Calculated properties

| Crystal | Space group | Functional | Result |
|---|---|---|---|
| defect chalcopyrite CdGa2Te4 | I-4 | r²SCAN | lattice thermal conductivity in r2SCAN at 300 K in the best direction 4.01 W/(m K) |
| tetragonal Cu1 In1 Se4 Si1 | I-4, no. 82 | HSE | computed band gap 2.19 eV |